First-principles data

Calculations on near-interface oxygen vacancy in a-HfO₂/a-SiO₂ (2.7 Å into the amorphous HfO2 from interface 1, at a site bonded to 3 Hf) with HISS (remark: one site in one model; shallow levels aren't counted; includes a wider rearrangement of the stack; a lower structure may be missing) yield a preferred charge state for a Fermi level at the valence band top of amorphous HfO₂ of 2 e and a stable charge q with the Fermi energy at the amorphous HfO₂ conduction-band edge of 0.00 e.